Simulation summary

Calculations on H on Te's site in 2H-MoTe2 [P63/mmc] with G0W0@r2SCAN + r2SCAN+rVV10 relaxation energies (remark: not converged with the cell's size; not checked against measurements) yield an ε(0/+) − Ev of 0.40 eV.
With r2SCAN+rVV10, we obtain for rutile TiO2 ((001) film at +0.5% biaxial strain, space group I212121, the ideal rutile cell's axes a ≤ b) (remark: this method missed its lab check; its symmetry isn't settled; r2SCAN+rVV10 missed a lab check of how strain shifts anatase's soft mode; undoped rutile TiO2 comes out much too soft) a soft-mode frequency along the a axis of 103 cm-1, a b-axis soft-mode frequency of 103 cm-1, a frequency of the c-polarised soft phonon of 100 cm-1, a soft-mode share of the a-axis lattice permittivity of 0.50, a soft-mode share of the b-axis lattice permittivity of 0.50 and a proportion of the ionic dielectric response along c arising from the soft phonon of 1.
Calculations on Cu [Fm-3m] (under a constant hydrostatic pressure of 4 GPa, in tension along [111], other stresses relaxed, stress and strain counted from the hydrostatic state) with GGA-PBEsol (remark: past the first instability in r2SCAN) yield a σ_true (tension, ε = 27.5%) of 29.2 GPa and a σ_true (tension, ε = 30%) of 28.5 GPa.
With r2SCAN+rVV10, we obtain for the reaction OH* + CF3COOH → O2CCF3* + H2O (surface group's replacement) on hydroxylated bixbyite In2O3(111) with 3.4×10¹⁴ cm⁻² bridging OH groups (1.78 nm² cell) (remark: not checked against measurements; the product isn't quite the equation's) an energy of reaction between isolated reactants and isolated products of -1.02 eV, an E_rxn with the gaseous product still adsorbed, relative to the separated reactants of -2.03 eV and a desorption energy of the gaseous product of 1.01 eV.
Calculations on the H-loss channel forming SbH(NCO)⁻ in DEA to gaseous SbH2(NCO) with ωB97M-V//ωB97X-D3(BJ) (remark: not checked against measurements) yield a thermodynamic threshold energy at 0 K of 0.89 eV.
With r2SCAN+rVV10, we obtain for SnCl4 adsorbed on amorphous Si2N2O surface model with NH2, OH and NH groups at respective areal densities of 1.7, 3.4 and 3.4 nm⁻² (1.18 nm² cell) (remark: one patch of a glass that a learned potential made; the slab has a lower form) a minimum Sn(molecule)–N(surface) distance of 2.30 Å, a minimum Cl(molecule)–H(surface) distance of 2.26 Å, a maximum Sn-Cl bond strain in the molecule on adsorption of 6 % and a net charge of the adsorbed molecule by Bader charge analysis of -0.26 e.
With scalar-relativistic MP2, we obtain for an isolated pair of neutral Nb and I atoms (lowest electronic state found, relative to the separate atoms) (remark: not checked against measurements) an interaction energy at a separation of 1.4 Å of 55.57 eV, an interaction energy at a separation of 1.5 Å of 36.56 eV, an interaction energy at a separation of 1.6 Å of 23.36 eV, an interaction energy at a separation of 1.8 Å of 8.271 eV, an interaction energy at a separation of 2 Å of 1.342 eV and an interaction energy at a separation of 2.2 Å of -1.924 eV.
With r2SCAN+rVV10, we obtain for the reaction O-H* + MoO2Cl2 → O-MoOCl2(OH)* on Si(100)-(2×1), with one OH and one H on each dimer, and every OH on the same side of the row (1.18 nm² cell) (remark: this method missed its lab check on barriers; a higher saddle may lie on the way; an unconfirmed saddle) an activation energy from the adsorbed state of 1.05 eV and a TS energy relative to separated reactants of 0.10 eV.
With rev-vdW-DF2, we obtain for solid Cu2(C15H28N3)2 (C15H28N3 has SMILES CN(C)C(=NC1CCCCC1)[N-]C1CCCCC1) (molecular crystal, space group P-1, 2 formula units per primitive cell) an average copper–nitrogen bond length of 1.876 Å, a mean bridged Cu-Cu distance of 2.425 Å, a shortest intermolecular hydrogen–hydrogen contact distance of 2.12 Å, a shortest intermolecular d(C···H) of 2.77 Å, a shortest intermolecular carbon–carbon contact distance of 3.58 Å and a shortest intermolecular d(Cu···C) of 3.91 Å.
With r2SCAN+rVV10//rev-vdW-DF2, we obtain for the reaction AlCl* + H* → Al* + HCl* on Al/Co-terminated CoAl(110) (remark: this method puts whole depositions too far uphill; the slab's lower magnetic state isn't used) a reaction energy at infinite separation of the adsorbed species of 2.82 eV.
With HSE, we obtain for interstitial O near the interface of amorphous HfO2 on amorphous In3GaZn2O8 (1.8 Å into the amorphous In3GaZn2O8 from interface 1, bonded to 1 Hf + 1 O at charge +2, bonded to 1 Hf + 2 Zn at charge -2) (remark: one site in one model; the glass itself may hold the carrier; its depth differs with its charge; this method missed its lab check) a 0/-2 CTL referenced to the VBM of amorphous HfO2 of 1.97 eV and a trap level (0/-2) below EC of a-HfO2 of 3.58 eV.
Calculations on solid Ga2(dmae)2(Me)4 (molecular crystal, space group Pna21, hypothetical packing copied from the In analogue) with r2SCAN+rVV10//rev-vdW-DF2 (remark: the same calculation in rev-vdW-DF2 missed its lab check on differences between like compounds; melting and decomposition are ignored) yield a decimal logarithm of the saturated vapour pressure in Pa at 25 °C of -2.7, a decimal logarithm of the saturated vapour pressure in Pa at 50 °C of -1.1, a decimal logarithm of the saturated vapour pressure in Pa at 100 °C of 1.4, a decimal logarithm of the saturated vapour pressure in Pa at 150 °C of 3.2 and a solid–vapour equilibrium temperature at 1 Torr of 392 K.
Calculations on the reaction Ru(chd)(CO)3 → Ru(chd)(CO)2* + CO* (Ru(chd)(CO)3 = tricarbonyl(1,3-cyclohexadiene)ruthenium) at a full inhibitor layer of bis(dimethylamino)dimethylsilane (bound by SiMe2(NMe2)2 → SiC6H17N2* + ½ H2; 1.9 per nm²), less one molecule per cell, on pristine Ru(0001) (1.57 nm² cell) with rev-vdW-DF2//r2SCAN+rVV10 (remark: not checked against measurements; an unconfirmed saddle) yield a TS energy relative to separated reactants of -3.19 eV, an activation energy from the adsorbed state of 0.02 eV and a change in transition-state energy on inhibition, inhibited minus uninhibited, most favourable site on each surface of 0.24 eV.
Calculations on B in place of one Al atom 5.8 Å below the Al-terminated RuAl(100) surface with RPBE on rescaled rev-vdW-DF2 geometries (remark: the same calculation in rev-vdW-DF2 missed its lab check on pure metals) yield a ΔE_sub (B from BH3(g) − 3/2 H2(g), Al to Al(s)) of 1.28 eV.
Calculations on the complex formed by a nitrogen-for-oxygen substitution and a hydrogen interstitial in MgO [Fm-3m] (charge 0, atom: O with 6 Mg at 2.02 to 2.12 Å, 3.7 Å from the defect) with r2SCAN ΔSCF (remark: such values missed their lab check) yield a binding-energy shift of the O 1s photoemission peak from its position in the defect-free material of 0.10 eV, an initial-state O 1s binding-energy shift with respect to the pristine crystal of 0.08 eV and a final-state contribution to the O 1s core-level shift relative to the perfect crystal of 0.02 eV.
With rev-vdW-DF2, we obtain for an adlayer of C2H4 on Rh(111) (1.01 nm² cell) a coverage-averaged adsorption energy at 1.0/nm², per adsorbate, negative when stable of -1.26 eV, a coverage-averaged adsorption energy at 2.0/nm², per adsorbate, negative when stable of -1.23 eV, a coverage-averaged adsorption energy at 3.0/nm², per adsorbate, negative when stable of -1.20 eV, a coverage-averaged adsorption energy at 4.0/nm², per adsorbate, negative when stable of -1.18 eV, a coverage-averaged adsorption energy at 5.0/nm², per adsorbate, negative when stable of -1.13 eV and a coverage-averaged adsorption energy at 6.0/nm², per adsorbate, negative when stable of -0.99 eV.
Calculations on the aqueous cleavage of the Si-O bond of Si(OH)2-O in the ring Si(OH)2O(Si(OH)2O) (a cluster model of strained SiO2) by F⁻ (3 further explicit waters, etchant at 1 mol/L, associative path) with DLPNO-CCSD(T)/CBS//B3LYP-D4 plus ωB97M-V/SMD solvation (remark: this method missed its lab check) yield a ΔG(separated reactants → reactant complex) at 25 °C of 4.3 kJ mol⁻¹, a ΔG_TS1 relative to the sum of the isolated reactants (Si–F bond making, T = 25 °C) of 26.6 kJ mol⁻¹, a free energy ΔG of the reaction intermediate referenced to infinitely separated reactants (adduct, 25 °C) of -40.8 kJ mol⁻¹, a free energy of the second transition state (Si–O bond breaking) relative to the isolated reactants at 25 °C of -32.7 kJ mol⁻¹ and a ΔG of the product complex vs. separated reactants (25 °C) of -72.2 kJ mol⁻¹.
Calculations on the gas-phase reaction CoCp(CO)(py) → CoCp(py) + CO (py: pyridine) with a collision-limit estimate on ωB97M-V//PBE0-D3(BJ) (remark: not checked against measurements; a ground state's spin is unsure) yield a log10 k∞ (s⁻¹), upper bound, 200 °C of 6.3, a log10 k∞ (s⁻¹), upper bound, 300 °C of 8.2 and a log10 k∞ (s⁻¹), upper bound, 400 °C of 9.5.
With optB88-vdW//rev-vdW-DF2, we obtain for W((CH3)3CN)2(N(CH3)2) adsorbed on Si-terminated tetragonal WSi2(112) (remark: the same calculation in rev-vdW-DF2 missed its lab check) a reaction energy to form it from solid tungsten and gaseous CH4, NH3 and H2 of 4.90 eV.
With HISS, we obtain for amorphous indium gallium oxide (In:Ga = 1:2) with self-trapped holes forming a peroxide defect of charge +2 (on atoms within a few Å of an O site at the top of the valence band, originally bonded to In at 2.02 Å, In at 2.08 Å, In at 2.12 Å) (remark: a learned potential made the glass; not checked against measurements, and a related check on crystals missed; a single hole may be bound too weakly; one site in one model) an effective correlation energy U of -1.20 eV.
Calculations on an In atom (bonded to 5 O at 2.05 to 2.46 Å) in non-crystalline In–Ga–Zn oxide with [In]:[Ga]:[Zn] = 5:1:3 (defect-free, quenched sample 3) with HSE06 on r2SCAN geometries (remark: such values missed their lab check, which had only other elements; a learned potential made the glass) yield a ¹¹⁵In quadrupole coupling C_Q (eQV_zz/h) of 234 MHz.
With r²SCAN, we obtain for MoSi2 [I4/mmm] (C11b structure, in compression along [100], other stresses relaxed) a Si–Si distance for the most elongated neighbor pair under 10% compressive strain of 2.634 Å.
Calculations on As on O's site in monoclinic HfO2 [P21/c] (on the O site with 4 Hf neighbours at a mean 2.20 Å, net spin 0 μB at charge +3 and 1 μB at charge +2, in a metastable form at charge +2) with r²SCAN (remark: it has rearranged away from the named sites; one charge is never the lowest (negative U); the host also self-traps holes; such values missed their lab check) yield a free-to-bound emission linewidth at 0 K (hole capture in charge state +2) of 0.54 eV.
Calculations on the gas-phase dissociative electron attachment e⁻ + Co(MeCp)(CO) → Co(MeCp)⁻ + CO with B2GP-PLYP-D3(BJ)//ωB97X-D3(BJ) (remark: not checked against measurements; spin-contaminated) yield a thermodynamic threshold energy at 0 K of 1.38 eV.